With transition-state theory on r²SCAN+rVV10, we obtain for the reaction O-H* + RuCp2 → O-Ru(C5H5)* + CpH (RuCp2 = bis(cyclopentadienyl)ruthenium) at a full inhibitor layer of (dimethylamino)trimethylsilane (bound by SiMe3(NMe2) + H* → SiC3H9* + C2H7N; 0.7 per nm²) on methylated a-SiO2 slab modeling SiOCH, bearing 2.8 Si-CH3 groups and 1.4 OH groups per nm² (A = 1.45 nm², P = 10 Pa) (remark: not checked against measurements; one patch of a glass that a learned potential made; the slab may have a lower form; with estimated vibrations) a log10(k_des/s⁻¹) of the gaseous product at 250 °C of 5.2 and a log10 of the reactive uptake coefficient at 250 °C of -24.1.